{"formula": "ZrPd₆Ga", "sg": "Amm2, #38", "xc": "HISS", "density of states N(E) averaged over approximately EF ± 0.4 eV [states/eV per atom]": 0.185}
{"formula": "NiAg₈In₅", "sg": "Amm2, #38", "xc": "WC", "density of states N(E) averaged over approximately EF ± 0.4 eV [states/eV per atom]": 0.344}
{"formula": "Y₃Sc₃AsSe₅", "sg": "Cm, #8", "xc": "v2-sregTM", "density of states N(E) averaged over approximately EF ± 0.4 eV [states/eV per atom]": 0.502}
{"formula": "Ta₈NbV₅", "sg": "Pm, #6", "case": "-1% uniaxial strain along [100]", "xc": "r²SCAN", "density of states N(E) averaged over approximately EF ± 0.4 eV [states/eV per atom]": 1.417, "strain energy per atom [meV per atom]": 0.580, "axial stress under uniaxial loading (tensile positive) [GPa]": -1.028}
{"formula": "Sn₄Se₅Te₃", "sg": "P3m1, #156", "xc": "r²SCAN+D3(BJ)", "density of states N(E) averaged over approximately EF ± 0.4 eV [states/eV per atom]": 0.446}
{"formula": "AuCu3-type PuAl₃", "case": "+3% biaxial strain in the (001) plane", "xc": "r²SCAN", "density of states N(E) averaged over approximately EF ± 0.4 eV [states/eV per atom]": 0.949, "largest atomic spin magnetic moment [Bohr magnetons]": 5.158, "strain energy per atom [meV per atom]": 12.44, "average in-plane stress (tensile positive) [GPa]": 4.335}
{"formula": "HfTiGa4Al6", "sg": "I-42m", "xc": "GGA-PBEsol", "density of states N(E) averaged over approximately EF ± 0.4 eV [states/eV per atom]": 0.428}
{"formula": "Y₈P₄TeSe₃", "sg": "Imm2, #44", "case": "at 2 GPa", "xc": "GGA-PBEsol", "density of states N(E) averaged over approximately EF ± 0.4 eV [states/eV per atom]": 0.353}
{"formula": "Ca₂Y₄Au₄ZnAgIn₆", "sg": "Imm2, #44", "xc": "HISS", "density of states N(E) averaged over approximately EF ± 0.4 eV [states/eV per atom]": 0.269}
{"formula": "HfZr₆In", "sg": "Amm2, #38", "case": "+0.8% uniaxial strain along [001]", "xc": "r²SCAN+SOC", "density of states N(E) averaged over approximately EF ± 0.4 eV [states/eV per atom]": 1.161}
{"formula": "NiIn₂O₄ spinel", "case": "spins ferromagnetic", "xc": "MVS", "density of states N(E) averaged over approximately EF ± 0.4 eV [states/eV per atom]": 0.475, "spin polarization ratio near the Fermi energy [%]": -99.85, "largest atomic spin magnetic moment [Bohr magnetons]": 1.632}
{"formula": "Pt₄Cu₂Se₃S₃", "sg": "P3m1, #156", "xc": "r²SCAN", "density of states N(E) averaged over approximately EF ± 0.4 eV [states/eV per atom]": 0.301}
{"formula": "MoIr", "sg": "Pnma, #62", "xc": "GGA-PBEsol", "density of states N(E) averaged over approximately EF ± 0.4 eV [states/eV per atom]": 0.773}
{"formula": "Cd3SeTe2", "sg": "P-3m1", "case": "on the lattice of Sn3SeTe2", "xc": "r²SCAN", "density of states N(E) averaged over approximately EF ± 0.4 eV [states/eV per atom]": 0.365}
{"formula": "NbMoWReSe8", "sg": "Pmm2", "case": "+1.5% biaxial strain in the (010) plane, other dimensions held", "xc": "r²SCAN+D3(BJ)", "density of states N(E) averaged over approximately EF ± 0.4 eV [states/eV per atom]": 0.389, "strain energy per atom [meV per atom]": 5.849, "average in-plane stress (tensile positive) [GPa]": 3.014}
{"formula": "MnAl₂Ga", "sg": "P6₃/mmc, #194", "case": "spins up-up-down-down", "xc": "r²SCAN", "density of states N(E) averaged over approximately EF ± 0.4 eV [states/eV per atom]": 0.464, "largest atomic spin magnetic moment [Bohr magnetons]": 2.253}
{"formula": "Hf₄Fe₄Cu₂Rh₂AlIn₃", "sg": "Fmm2, #42", "case": "-1% biaxial strain in the (001) plane", "xc": "HSE", "density of states N(E) averaged over approximately EF ± 0.4 eV [states/eV per atom]": 0.249, "spin polarization ratio near the Fermi energy [%]": 11.55, "largest atomic spin magnetic moment [Bohr magnetons]": 2.745}
{"formula": "PuB₁₂", "sg": "Fm3̄m, #225", "case": "+2% uniaxial strain along [001]", "xc": "HSE", "density of states N(E) averaged over approximately EF ± 0.4 eV [states/eV per atom]": 0.104, "spin polarization ratio near the Fermi energy [%]": 15.35, "largest atomic spin magnetic moment [Bohr magnetons]": 4.303}
{"formula": "V₈Ga₄BC₃", "sg": "R3m, #160", "case": "+1.6% biaxial strain in the (0001) plane, other dimensions held", "xc": "GGA-PBEsol", "density of states N(E) averaged over approximately EF ± 0.4 eV [states/eV per atom]": 0.556, "strain energy per atom [meV per atom]": 7.080, "average in-plane stress (tensile positive) [GPa]": 6.250}
{"formula": "Rh6CoNiAl8", "sg": "I4/mmm", "case": "+3% biaxial strain in the (001) plane, other dimensions held", "xc": "GGA-PBEsol", "density of states N(E) averaged over approximately EF ± 0.4 eV [states/eV per atom]": 0.410, "strain energy per atom [meV per atom]": 30.89, "average in-plane stress (tensile positive) [GPa]": 12.08}
{"formula": "Zr₂CrMnFe₂", "sg": "Cmcm, #63", "xc": "r²SCAN", "remark": "doubtful", "density of states N(E) averaged over approximately EF ± 0.4 eV [states/eV per atom]": 0.905, "spin polarization ratio near the Fermi energy [%]": -2.27, "modulus of rigidity (Hill average) [GPa]": 69.00, "Young's modulus (Voigt–Reuss–Hill average) [GPa]": 168.9, "largest atomic spin magnetic moment [Bohr magnetons]": 2.992, "Hill-averaged Poisson ratio": 0.224}
{"formula": "Ti₈AgPdZn₂", "sg": "I4/mmm, #139", "case": "+1% uniaxial strain along [001]", "xc": "r²SCAN", "density of states N(E) averaged over approximately EF ± 0.4 eV [states/eV per atom]": 0.683, "strain energy per atom [meV per atom]": 0.270, "axial stress under uniaxial loading (tensile positive) [GPa]": 0.597}
{"formula": "Y₅Nb₂O₁₂", "sg": "C2/m, #12", "xc": "r²SCAN", "density of states N(E) averaged over approximately EF ± 0.4 eV [states/eV per atom]": 0.081}
{"formula": "CoAuCuBi₃", "sg": "P3̄m1, #164", "case": "-0.8% biaxial strain in the (11-20) plane", "xc": "GGA-PBEsol", "density of states N(E) averaged over approximately EF ± 0.4 eV [states/eV per atom]": 0.651, "strain energy per atom [meV per atom]": 1.110, "average in-plane stress (tensile positive) [GPa]": -0.972}